## La2Mo4O15 (P21/c)
r2SCAN+rVV10 results
calculated band gap: 3.7 eV

## Sn3Pb3STe5 (Cm), -1.6% biaxial strain in the (001) plane
r2SCAN results
calculated band gap: 0.5 eV

## rubidium magnesium copper telluride RbMgCuTe2 (I-4m2, no. 119), uniaxial strain ε = +1% along [110]
r2SCAN results
calculated band gap: 2.1 eV

## vanadium hafnium sulfide VHfS4 (I-4, no. 82), opposite spins on successive (110) layers
PBEsol+SOC results
calculated band gap: 0.0 eV

## C7H9NO2S (P1, no. 1), 2 GPa
HSE06+D3(BJ) results
calculated band gap: 4.9 eV

## Pb4BeS3Se2 (I4/mmm, no. 139)
HSE06 results
calculated band gap: 1.5 eV

## aluminum zirconium titanium oxide Al4ZrTi2O12 (R-3, no. 148), +3% axial strain along [11-20] at fixed cross-section
PBEsol results
calculated band gap: 3.0 eV

## lead iron tantalate (Pmm2, no. 25), uniaxial strain ε = +1% along [001]
r2SCAN results
remark: not the ground state
calculated band gap: 0.3 eV

## ordered Nb0.5Ta0.5S1.75Te0.25 (Pm, no. 6), in the Nb2Re2S7Te lattice
r2SCAN+D3(BJ) results
calculated band gap: 0.0 eV

## intermetallic FeCoNi2 (Pmm2, no. 25), applied [001]–[100] shear of +2.25%
MS2 results
calculated band gap: 0.0 eV

## Al2Ca2S2Se3 (P-3m1, no. 164)
AK13 results
calculated band gap: 2.5 eV

## Ir2CuAl4 (R-3m), +0.5% biaxial strain in the (0001) plane
optB88-vdW results
calculated band gap: 0.0 eV